Computed values

When an O atom (bonded to 1 Hf at 2.11 Å and 3 W at 2.12 to 2.18 Å; 2.8 Å from the defect's centre; 1.2 Å outside the electrode's outer plane) at a W vacancy (in the electrode's outer plane) in a stack of m-HfO2(010) between two W(110) contacts (5.6 extra O/nm²) is calculated with LAK ΔSCF on r2SCAN geometries (remark: atoms' shifts narrowly missed their lab check; one small model of the interface), the O 1s BE shift vs. the same atom without the defect is 0.89 eV.